Simulation summary

Compound; Space group; System; Method; Remark; Result
C54-TiSi₂; -; substitutional chromium on the titanium site; RPBE; not checked against measurements; "minimum principal component of the elastic dipole tensor (positive = expansive) -7.1 eV; intermediate eigenvalue of the elastic dipole tensor (positive for lattice expansion) -6.5 eV; largest eigenvalue of the defect force-dipole tensor (positive when the defect expands the lattice) -5.5 eV"
C; Fd-3m; interstitial H, in its lowest form at each charge; HSEsol; -; "minimum eigenvalue of the elastic dipole tensor P(q = +1), electron chemical potential at the VBM (positive for a defect that expands the host) 5.7 eV; middle principal elastic dipole moment at charge +1, Fermi level at VBM (sign convention: positive expands the crystal) 6.1 eV; largest principal value of the elastic dipole tensor in charge state +1 with the Fermi level at the VBM (positive for lattice expansion) 16.6 eV"
low quartz (SiO₂); -; interstitial chromium atom, in the energetically most favorable arrangement on its migration route; PBEsol; "the supercell may bias an open shell's anisotropy; not checked against measurements"; "minimum eigenvalue of the elastic dipole tensor P(q = +2), electron chemical potential at the VBM (positive for a defect that expands the host) -2.7 eV; middle principal elastic dipole moment at charge +2, Fermi level at VBM (sign convention: positive expands the crystal) -1.0 eV; largest principal value of the elastic dipole tensor in charge state +2 with the Fermi level at the VBM (positive for lattice expansion) 3.7 eV"
theta-Al2O3; C2/m; Si on Al's site next to a vacancy of Al, in its lowest form at each charge; r2SCAN; not checked against measurements; "minimum eigenvalue of the elastic dipole tensor P(q = -2), electron chemical potential at the VBM (positive for a defect that expands the host) -19.2 eV; middle principal elastic dipole moment at charge -2, Fermi level at VBM (sign convention: positive expands the crystal) 0.9 eV; largest principal value of the elastic dipole tensor in charge state -2 with the Fermi level at the VBM (positive for lattice expansion) 5.8 eV"
diamond cubic Si; Fd-3m; vacancy of Si, in its lowest form at each charge; HSE06; -; "minimum eigenvalue of the elastic dipole tensor P(q = +1), electron chemical potential at the VBM (positive for a defect that expands the host) -12.5 eV; middle principal elastic dipole moment at charge +1, Fermi level at VBM (sign convention: positive expands the crystal) -5.3 eV; largest principal value of the elastic dipole tensor in charge state +1 with the Fermi level at the VBM (positive for lattice expansion) 0.4 eV"
bixbyite In₂O₃; -; interstitial magnesium atom, in the energetically most favorable arrangement on its migration route; PBEsol; not checked against measurements; "minimum eigenvalue of the elastic dipole tensor P(q = +2), electron chemical potential at the VBM (positive for a defect that expands the host) 6.7 eV; middle principal elastic dipole moment at charge +2, Fermi level at VBM (sign convention: positive expands the crystal) 6.7 eV; largest principal value of the elastic dipole tensor in charge state +2 with the Fermi level at the VBM (positive for lattice expansion) 10.6 eV"
Ge-I; -; interstitial gold atom, in the energetically most favorable arrangement on its migration route; r2SCAN; this method missed its lab check; "minimum eigenvalue of the elastic dipole tensor P(q = +1), electron chemical potential at the VBM (positive for a defect that expands the host) 8.7 eV; middle principal elastic dipole moment at charge +1, Fermi level at VBM (sign convention: positive expands the crystal) 11.7 eV; largest principal value of the elastic dipole tensor in charge state +1 with the Fermi level at the VBM (positive for lattice expansion) 11.7 eV"
beta-Si₃N₄; -; silicon-on-nitrogen antisite, minimum-energy configuration at every charge state; HSE06; not checked against measurements; "minimum eigenvalue of the elastic dipole tensor P(q = +1), electron chemical potential at the VBM (positive for a defect that expands the host) 3.6 eV; middle principal elastic dipole moment at charge +1, Fermi level at VBM (sign convention: positive expands the crystal) 34.1 eV; largest principal value of the elastic dipole tensor in charge state +1 with the Fermi level at the VBM (positive for lattice expansion) 34.1 eV"
β-Ga₂O₃; C2/m; substitutional bromine on the oxygen site, minimum-energy configuration at every charge state; DD-r2SCAN; not checked against measurements; "minimum eigenvalue of the elastic dipole tensor P(q = +1), electron chemical potential at the VBM (positive for a defect that expands the host) 13.6 eV; middle principal elastic dipole moment at charge +1, Fermi level at VBM (sign convention: positive expands the crystal) 15.0 eV; largest principal value of the elastic dipole tensor in charge state +1 with the Fermi level at the VBM (positive for lattice expansion) 22.0 eV"
rutile SnO₂; P4₂/mnm; substitutional hafnium on the tin site, minimum-energy configuration at every charge state; HSE06; not checked against measurements; "minimum principal component of the elastic dipole tensor for q = 0 (positive = expansive) 1.8 eV; P_2 (q = 0), elastic dipole tensor eigenvalue with P_1 ≤ P_2 ≤ P_3 (positive for expansion) 3.0 eV; highest principal component of the elastic dipole tensor, P_max (charge state 0, positive for expansion of the host) 3.1 eV"
monoclinic HfO2; P21/c; N on O's site next to a vacancy of O, in the lowest form on its migration path; HSE06; "a rival form or path lies close; not checked against measurements"; "minimum eigenvalue of the elastic dipole tensor P(q = +1), electron chemical potential at the VBM (positive for a defect that expands the host) -3.4 eV; middle principal elastic dipole moment at charge +1, Fermi level at VBM (sign convention: positive expands the crystal) 2.1 eV; largest principal value of the elastic dipole tensor in charge state +1 with the Fermi level at the VBM (positive for lattice expansion) 3.6 eV"
c-BN; -; interstitial ruthenium atom, in the energetically most favorable arrangement on its migration route; r2SCAN; "a rival form or path lies close; not checked against measurements"; "minimum eigenvalue of the elastic dipole tensor P(q = +1), electron chemical potential at the VBM (positive for a defect that expands the host) 40.0 eV; middle principal elastic dipole moment at charge +1, Fermi level at VBM (sign convention: positive expands the crystal) 57.1 eV; largest principal value of the elastic dipole tensor in charge state +1 with the Fermi level at the VBM (positive for lattice expansion) 81.1 eV"
wurtzite ZnO; -; substitutional germanium on the zinc site, minimum-energy configuration at every charge state; r2SCAN; not checked against measurements; "minimum eigenvalue of the elastic dipole tensor P(q = +2), electron chemical potential at the VBM (positive for a defect that expands the host) 4.8 eV; middle principal elastic dipole moment at charge +2, Fermi level at VBM (sign convention: positive expands the crystal) 6.8 eV; largest principal value of the elastic dipole tensor in charge state +2 with the Fermi level at the VBM (positive for lattice expansion) 6.8 eV"
MgO; Fm-3m; interstitial H, in the lowest form on its migration path; HSE06; "a rival form or path lies close; not checked against measurements"; "minimum eigenvalue of the elastic dipole tensor P(q = +1), electron chemical potential at the VBM (positive for a defect that expands the host) 1.4 eV; middle principal elastic dipole moment at charge +1, Fermi level at VBM (sign convention: positive expands the crystal) 6.8 eV; largest principal value of the elastic dipole tensor in charge state +1 with the Fermi level at the VBM (positive for lattice expansion) 6.8 eV"
zircon-type HfSiO₄; -; pair made of substitutional fluorine on the oxygen site and an oxygen vacancy defect, minimum-energy configuration at every charge state; r2SCAN; not checked against measurements; "minimum eigenvalue of the elastic dipole tensor P(q = +1), electron chemical potential at the VBM (positive for a defect that expands the host) -8.8 eV; middle principal elastic dipole moment at charge +1, Fermi level at VBM (sign convention: positive expands the crystal) -3.6 eV; largest principal value of the elastic dipole tensor in charge state +1 with the Fermi level at the VBM (positive for lattice expansion) -0.3 eV"
zinc blende AlAs; -; pair made of substitutional carbon on the arsenic site and an interstitial hydrogen atom, minimum-energy configuration at every charge state; DD-r2SCAN; not checked against measurements; "minimum principal component of the elastic dipole tensor for q = 0 (positive = expansive) -9.0 eV; P_2 (q = 0), elastic dipole tensor eigenvalue with P_1 ≤ P_2 ≤ P_3 (positive for expansion) -9.0 eV; highest principal component of the elastic dipole tensor, P_max (charge state 0, positive for expansion of the host) -1.8 eV"
4H-SiC; P6₃mc; pair made of an interstitial hydrogen atom and an interstitial nitrogen atom, minimum-energy configuration at every charge state; DD-r2SCAN; not checked against measurements; "minimum principal component of the elastic dipole tensor for q = 0 (positive = expansive) 9.5 eV; P_2 (q = 0), elastic dipole tensor eigenvalue with P_1 ≤ P_2 ≤ P_3 (positive for expansion) 10.6 eV; highest principal component of the elastic dipole tensor, P_max (charge state 0, positive for expansion of the host) 35.6 eV"
HfZrO4; Pc; Al on Hf's site next to N on O's site, an ordered alloy, in its lowest form at each charge; DD-r2SCAN; "the supercell may bias an open shell's anisotropy; not checked against measurements"; "minimum eigenvalue of the elastic dipole tensor P(q = +1), electron chemical potential at the VBM (positive for a defect that expands the host) 0.8 eV; middle principal elastic dipole moment at charge +1, Fermi level at VBM (sign convention: positive expands the crystal) 2.0 eV; largest principal value of the elastic dipole tensor in charge state +1 with the Fermi level at the VBM (positive for lattice expansion) 4.1 eV"
Si₂N₂O; Cmc2₁; interstitial copper atom, in the energetically most favorable arrangement on its migration route; DD-r2SCAN; not checked against measurements; "minimum eigenvalue of the elastic dipole tensor P(q = +1), electron chemical potential at the VBM (positive for a defect that expands the host) -7.4 eV; middle principal elastic dipole moment at charge +1, Fermi level at VBM (sign convention: positive expands the crystal) -6.9 eV; largest principal value of the elastic dipole tensor in charge state +1 with the Fermi level at the VBM (positive for lattice expansion) -5.1 eV"
hcp Ru; -; substitutional antimony dopant; r2SCAN; the same calculation in PBEsol missed its lab check; "minimum principal component of the elastic dipole tensor (positive = expansive) 10.8 eV; intermediate eigenvalue of the elastic dipole tensor (positive for lattice expansion) 10.8 eV; largest eigenvalue of the defect force-dipole tensor (positive when the defect expands the lattice) 16.0 eV"
zinc blende InP; F4̄3m; pair made of substitutional nitrogen on the phosphorus site and a phosphorus vacancy defect, in the energetically most favorable arrangement on its migration route; PBEsol; "a rival form or path lies close; the same calculation in r2SCAN missed its lab check"; "minimum eigenvalue of the elastic dipole tensor P(q = +1), electron chemical potential at the VBM (positive for a defect that expands the host) -18.3 eV; middle principal elastic dipole moment at charge +1, Fermi level at VBM (sign convention: positive expands the crystal) -15.1 eV; largest principal value of the elastic dipole tensor in charge state +1 with the Fermi level at the VBM (positive for lattice expansion) -9.5 eV"
hexagonal GaN; -; substitutional indium on the gallium site, minimum-energy configuration at every charge state; r2SCAN; not checked against measurements; "minimum principal component of the elastic dipole tensor for q = 0 (positive = expansive) 8.9 eV; P_2 (q = 0), elastic dipole tensor eigenvalue with P_1 ≤ P_2 ≤ P_3 (positive for expansion) 9.3 eV; highest principal component of the elastic dipole tensor, P_max (charge state 0, positive for expansion of the host) 9.3 eV"
alpha-Ti; P6₃/mmc; substitutional tungsten dopant; PBEsol; this method missed its lab check; "minimum principal component of the elastic dipole tensor (positive = expansive) -4.5 eV; intermediate eigenvalue of the elastic dipole tensor (positive for lattice expansion) -1.0 eV; largest eigenvalue of the defect force-dipole tensor (positive when the defect expands the lattice) 1.5 eV"
monoclinic ZrO2; P21/c; interstitial Au, in the lowest form on its migration path; r2SCAN; "a rival form or path lies close; not checked against measurements"; "minimum eigenvalue of the elastic dipole tensor P(q = +3), electron chemical potential at the VBM (positive for a defect that expands the host) 9.5 eV; middle principal elastic dipole moment at charge +3, Fermi level at VBM (sign convention: positive expands the crystal) 18.6 eV; largest principal value of the elastic dipole tensor in charge state +3 with the Fermi level at the VBM (positive for lattice expansion) 22.5 eV"
WC-type TaN; -; substitutional zinc on the tantalum site; r2SCAN; not checked against measurements; "minimum principal component of the elastic dipole tensor (positive = expansive) -5.9 eV; intermediate eigenvalue of the elastic dipole tensor (positive for lattice expansion) 1.1 eV; largest eigenvalue of the defect force-dipole tensor (positive when the defect expands the lattice) 1.1 eV"
A-type La₂O₃; -; substitutional titanium on the lanthanum site, minimum-energy configuration at every charge state; HSE06; not checked against measurements; "minimum eigenvalue of the elastic dipole tensor P(q = +1), electron chemical potential at the VBM (positive for a defect that expands the host) -6.2 eV; middle principal elastic dipole moment at charge +1, Fermi level at VBM (sign convention: positive expands the crystal) -6.2 eV; largest principal value of the elastic dipole tensor in charge state +1 with the Fermi level at the VBM (positive for lattice expansion) 3.8 eV"
wurtzite AlN; P6₃mc; pair made of substitutional gallium on the aluminum site and a nitrogen vacancy defect, minimum-energy configuration at every charge state; HSE06; not checked against measurements; "minimum eigenvalue of the elastic dipole tensor P(q = -1), electron chemical potential at the VBM (positive for a defect that expands the host) -1.7 eV; middle principal elastic dipole moment at charge -1, Fermi level at VBM (sign convention: positive expands the crystal) 0.2 eV; largest principal value of the elastic dipole tensor in charge state -1 with the Fermi level at the VBM (positive for lattice expansion) 10.8 eV"
rutile GeO₂; P4₂/mnm; pair made of substitutional arsenic on the germanium site and an oxygen vacancy defect, minimum-energy configuration at every charge state; DD-r2SCAN; not checked against measurements; "minimum eigenvalue of the elastic dipole tensor P(q = +1), electron chemical potential at the VBM (positive for a defect that expands the host) -2.2 eV; middle principal elastic dipole moment at charge +1, Fermi level at VBM (sign convention: positive expands the crystal) 2.6 eV; largest principal value of the elastic dipole tensor in charge state +1 with the Fermi level at the VBM (positive for lattice expansion) 13.8 eV"
cubic GaAs; -; pair made of substitutional titanium on the gallium site and a gallium vacancy defect, in the energetically most favorable arrangement on its migration route; HSE06; "a rival form or path lies close; the same calculation in r2SCAN missed its lab check"; "minimum eigenvalue of the elastic dipole tensor P(q = -2), electron chemical potential at the VBM (positive for a defect that expands the host) -5.9 eV; middle principal elastic dipole moment at charge -2, Fermi level at VBM (sign convention: positive expands the crystal) -4.2 eV; largest principal value of the elastic dipole tensor in charge state -2 with the Fermi level at the VBM (positive for lattice expansion) -3.4 eV"
CaF2-type NiSi₂; -; pair made of substitutional arsenic on the silicon site and a silicon vacancy defect, in the energetically most favorable arrangement on its migration route; RPBE; not checked against measurements; "minimum principal component of the elastic dipole tensor (positive = expansive) -5.6 eV; intermediate eigenvalue of the elastic dipole tensor (positive for lattice expansion) -4.8 eV; largest eigenvalue of the defect force-dipole tensor (positive when the defect expands the lattice) -1.4 eV"
rhombohedral perovskite AlLaO₃; -; interstitial fluorine atom, in the energetically most favorable arrangement on its migration route; HSE06; "rough, as the host's stress is far from linear; a rival form or path lies close; depends on the cell's size; not checked against measurements"; "minimum eigenvalue of the elastic dipole tensor P(q = -1), electron chemical potential at the VBM (positive for a defect that expands the host) 4.7 eV; middle principal elastic dipole moment at charge -1, Fermi level at VBM (sign convention: positive expands the crystal) 7.1 eV; largest principal value of the elastic dipole tensor in charge state -1 with the Fermi level at the VBM (positive for lattice expansion) 41.7 eV"
Mo; Im3̄m; pair made of a substitutional chromium dopant and a monovacancy, in the energetically most favorable arrangement on its migration route; RPBE; "a rival form or path lies close; the same calculation in PBEsol missed its lab check"; "minimum principal component of the elastic dipole tensor (positive = expansive) -15.2 eV; intermediate eigenvalue of the elastic dipole tensor (positive for lattice expansion) -15.2 eV; largest eigenvalue of the defect force-dipole tensor (positive when the defect expands the lattice) -13.8 eV"